Simulation summary

| Crystal | Case | Functional | Remark | Result |
|---|---|---|---|---|
| m-HfO₂ | F incorporated on the O sublattice complexed with Ti incorporated on the Hf sublattice, global-minimum configuration found for each charge state | DD-r2SCAN | not checked against measurements | relaxation volume (charge +1, Fermi level at the valence band top) -5.8 Å³; relaxation volume (charge +1, Fermi level at the conduction band bottom) -4.5 Å³; slope of the formation energy with tensile biaxial strain in the (001) plane (charge +1, Fermi level at the valence band top) 120 meV/%; slope of the formation energy with tensile strain under uniaxial stress along [100] (charge +1, Fermi level at the valence band top) 59 meV/% |
| Σ29 (423)[11-2] symmetric tilt grain boundary in rock-salt TiN | - | r2SCAN + Landauer transport | this method missed its lab check on pure metals' clean boundaries; may not be converged | specific resistance 1.14 fΩ m²; mean electron reflection probability 59.7 %; Landauer conductance per area 0.5236 ×10¹⁵ S/m² |
| CH₂CH + O → C₂H₂ + OH reaction with all species adsorbed on Mo(321) | - | harmonic transition-state theory on optB88-vdW//rev-vdW-DF2 | the same calculation in rev-vdW-DF2 missed its lab check on barriers | log10 of the forward rate constant in s⁻¹ (200 °C, per site at unit coverages) 0.9; log10 of the forward rate constant in s⁻¹ (300 °C, per site at unit coverages) 3.1; log10 of the forward rate constant in s⁻¹ (400 °C, per site at unit coverages) 4.6; log10 of the backward rate constant in s⁻¹ (300 °C, per site at unit coverages) 1.2 |
| a single Rh adatom on monolayer h-BN | unreacted with the surface | r2SCAN+rVV10 | this method missed its lab check | binding energy against the free atom (positive if bound) 1.00 eV |
| amorphous SiO₂ containing one OH for every six silicon atoms (simulated as Si₃₆O₇₅H₆) | reaction Si-OH + HF → Si-F + H2O of one molecule with one Si-OH bond, for cleavage of one 1.6 Å bond chosen for its low final-state energy, with attack on Si bound to 4 O and the leaving-group O joining 1 H and 1 Si at 118° | PBE0-D3(BJ) on r2SCAN+rVV10 geometries | not checked against measurements; the glass is a bond-switching model | energy of the molecule beside the bond before it reacts (relative to the free gas and the empty glass) -0.24 eV |
| 4H-SiC | Ti in an interstitial position | r2SCAN with HSE06 band edges | a lower state may be missing; less sure for a partly filled d or f shell; the host's gap may be too narrow | transition level above valence band (+2/+1) 1.96 eV; transition level below conduction band (+2/+1) 1.18 eV; transition level above valence band (+1/0) 2.82 eV; transition level below conduction band (+1/0) 0.32 eV |
| amorphous InGaZnO₄ generated with a cooling rate of 3 K/ps | O atom (bonded to 2 In and 1 Ga at 1.84 to 2.04 Å), pristine structure from quench run 1 | LAK on r2SCAN geometries | such values missed their lab check; a learned potential made the glass | quadrupole coupling C_Q of ¹⁷O 4.73 MHz |
| hexagonal 2H-WS₂ (P63/mmc) with W sites 4.17% occupied by Ta (7.7×10²⁰ dopants/cm³) | layered bulk, neutral dopants in a periodic supercell, undoped r2SCAN+rVV10 lattice parameters, without SOC | r2SCAN on r2SCAN+rVV10 geometries | not checked against measurements | shift of the valence band edge on doping (aligned at the host's cores) 0.082 eV; spectral weight kept by the valence band edge 96 %; share of the valence band edge on Ta 3.1 %; shift of the conduction band edge on doping (aligned at the host's cores) 0.036 eV; spectral weight kept by the conduction band edge 97 %; share of the conduction band edge on Ta 0.6 % |
| a regular O atom near the interface of amorphous HfO2 on amorphous InGa3Zn2O8 | 4.0 Å into the amorphous InGa3Zn2O8 from interface 2, total charge +1, reaction: O-H → H on another O, sought towards the channel's middle | r2SCAN + harmonic transition-state theory | one path at one site in one model; may include a change elsewhere in the stack; only H's modes are counted, with one too many at the saddle; no tunnelling; not checked against measurements | kinetic isotope effect on the forward rate, hydrogen over deuterium (at 125 °C) 1.4; kinetic isotope effect on the forward rate, hydrogen over deuterium (at 400 °C) 1.2 |
| amorphous La₂O₃ on an amorphous SiO₂ substrate | model's 52 O atoms bonded to two Si in the amorphous SiO2 in a stack | PBEsol on HSE06 geometries | atoms' shifts narrowly missed their lab check; one small model of the interface; includes this model's interface dipole | mean initial-state O 1s binding-energy shift (relative to the mean line inside the amorphous La2O3) 1.63 eV; lowest initial-state O 1s binding-energy shift (relative to the mean line inside the amorphous La2O3) 1.20 eV; highest initial-state O 1s binding-energy shift (relative to the mean line inside the amorphous La2O3) 2.03 eV |
| single Mo adatom on Co(0001) with 0.25 ML Zr substituted into the top layer | - | transition-state theory on r2SCAN+rVV10 with RPBE's prefactor | not checked against measurements; functionals disagree on its spin; the added element's arrangement is assumed | rate per path of hopping in the easiest direction (25 °C) 0.062 s⁻¹; rate per path of hopping in the easiest direction (100 °C) 38 s⁻¹; rate per path of hopping in the easiest direction (250 °C) 56000 s⁻¹; rate per path of hopping in the easiest direction (400 °C) 3.2e+06 s⁻¹ |
| cubic In₂O₃ | Al incorporated on the In sublattice, In site with S₆ symmetry, charge state +2, free-carrier scattering neglected, defect concentration 1 × 10²⁰ cm⁻³ | HSE06 (partly with r2SCAN force constants) + T-matrix and Boltzmann transport | the same calculation in r2SCAN missed its lab check on dopants that give free carriers; the defect's scattering is probably a little low; rough, as an atom is too loosely held to be harmonic | lattice thermal conductivity at 200 K 9.90 W/(m K); lattice thermal conductivity at 400 K 6.08 W/(m K); lattice thermal conductivity at 600 K 4.62 W/(m K) |
| Si(110) covered by 1 ML H (one per top Si atom) | etch step I(g) → I (on its neighbour Si), with the surface's Si-Si parted (the first reaction of I• near the Si-Si chain bond of (*Si)(*SiH)2SiI), surface area of 1.25 nm² per cell | r2SCAN+rVV10 | - | Si-I distance at the transition state (a bond that the reaction forms) 2.87 Å; lower bound on the transition state's imaginary frequency 129 cm-1 |
| β-Si₃N₄ (0001) facet functionalized with NH₂ at 6.0/nm² and NH at 6.0/nm² | C atom (in C9H24HfN3; bonded to 3 H and N; C-N 1.46 Å; one of 2 alike) of the adsorbed product of the step N-H* + Hf(NEtMe)4 → N-Hf(NEtMe)3* + HNEtMe, 0.67 nm⁻² coverage | PBEsol ΔSCF on r2SCAN+rVV10 geometries | not checked against measurements; the product may have lower forms | core-level C 1s binding-energy shift (relative to C bonded to 3 H and N in gaseous Hf(NEtMe)4) -1.57 eV |
| the gas-phase dissociative ionization e⁻ + MoF5(SMe) → MoF5 + SMe⁺ + 2 e⁻ | - | r2SCAN-D4//ωB97X-D3(BJ) | not checked against measurements | thermochemical threshold energy at 0 K 10.81 eV |
| monoclinic (P21/c) Hf0.5Zr0.5O2 with N on 6.25% of the anion sites and compensating vacancies on 3.12% of the O sites | stress-free, one quasi-random Hf16Zr16O58N4 cell | r2SCAN+rVV10 | - | density 7.882 g/cm³; effective polar phonon frequency 354 cm-1 |